DFT results

| Formula | Symmetry | Case | Method | Remark | Result |
|---|---|---|---|---|---|
| Pt7Si4 | #44 | - | WC | doubtful: it includes the strain energy of another functional's geometry | ΔEf -0.6 eV/atom |
| SnSi2 | #164 | - | PBE | - | atomic volume 25 Å^3/atom |
| YScGa2O6 | #164 | - | PBEsol | - | atomic volume 12 Å^3/atom |
| In2AlNAs2 | #156 | - | MACE-MPA-0 (machine-learned potential) | - | Voigt–Reuss–Hill shear modulus 26.85 GPa; Hill-averaged Young's modulus 71.62 GPa; C11 116.1 GPa; C12 49.87 GPa; C13 46.51 GPa; C33 129.4 GPa |
| Co2Au2In3Al3 | #6 | -1.2% equibiaxial strain in (001) | PBE | - | atomic volume 18 Å^3/atom |
| Cd3MgTe2Se2 | #6 | - | HSE06@PBE | - | calculated Eg 1.2 eV |
| AuCu2AsS4 | #111 | - | LDA | - | near-Fermi-level density of states (DOS, window half-width ≈ 0.2 eV) 0.405 states/eV per atom |
| Ga5AlAs6 | #146 | - | HSE06 | - | calculated Eg 1.1 eV |
| HfSi3C2Ge2 | Pmm2 | - | PET-MAD-S 1.6 (machine-learned potential) | - | ΔEf 0.1 eV/atom |
| In2Sn2O7 | #12 | at a pressure of 6 GPa | PBEsol | - | atomic volume 14 Å^3/atom |
| FeCoPtNi | #47 | - | PBE | - | ΔEf -0.1 eV/atom |
| Ga4PAs3 | #38 | -1.5% equibiaxial strain in (001) | r2SCAN+rVV10 | - | directionally averaged hole effective mass (harmonic mean) 0.159 m0; strain energy 4.193 meV atom⁻¹; half-trace of the in-plane stress tensor (compression negative) -2.090 GPa |
| SnO (tin(II) oxide) | #216 | - | MACE-MPA-0 (machine-learned potential) | doubtful: it includes the strain energy of another functional's geometry | energy relative to the Cmc21 phase 378.2 meV atom⁻¹ |
| LuVS4 | #141 | uniaxial strain ε = -2% along [110] | PBEsol | - | atomic volume 22 Å^3/atom |
| SnSi4C5 | P3m1 | +1.5% biaxial strain in the (11-20) plane | B3LYP | - | calculated lowest direct bandgap 3.650 eV |
| Bi2O2Se (bismuth oxyselenide) | #139 | - | PBEsol | - | calculated Eg 0.3 eV |